tetragonal Zr2Rh (space group I4/mcm, tetragonal), (101) surface plane, 6.3 Å thick layer; WC; computed band-gap energy 0.0 eV; vs experiment: bulk Zr2Rh (I4/mcm): band gap = 0 eV (a metal, no gap)
diamond-cubic Ge (space group Fd-3m), (001) surface, 4.3 Å film, hydrogen-capped; PBEsol (remark: doubtful: it includes the strain energy of another functional's geometry); E_surf with the bulk solid and H2 molecules as reference states 0.352 J/m2
orthorhombic Si2CGe (space group Pmc2_1, orthorhombic); r2SCAN; DOS within ~0.2 eV of EF 0.067 states/eV per atom
trigonal ordered Hf0.5Ti0.5Se2 (space group P-3m1, trigonal), sulfur on the selenium site (next to 3 Ti), 1/16 substitution; PBE+D3(BJ) (remark: doubtful: the average over energy may be far from the value at the Fermi level itself, and can even change the other way); DOS within ~0.4 eV of EF 0.238 states/eV per atom
BaCu2As2 (space group I4/mmm), Al substituting for Cu, 1 in 10; r2SCAN; substitution energy -0.8 eV
tetragonal SrCaPBr (space group P4/mmm, tetragonal); r2SCAN (remark: doubtful: the gap is so narrow that the bands may be crossed or inverted); computed band-gap energy 0.1 eV
NiPt, film, in (110) orientation,, film thickness ~8 Å, {100}-oriented with respect to the parent cubic axes, Cu in place of the outermost Pt; PBEsol; magnetic moment 0.4 μ_B/atom
zinc-blende GaN (space group F-43m), neutral H interstitial, 32-atom cell, Ga-rich; PET-OMat-S (machine-learned potential); formation energy E_f 1.5 eV